silicon-I, Ru(i), charge +1, spin 1/2, about D2d symmetry, nucleus: Si with 4 Si at 2.35 to 2.37 Å, 4.51 Å from the atom with the most spin, mean of 8 alike; r2SCAN on HSE06 geometries; Voronoi spin population of the atom 0.003 electrons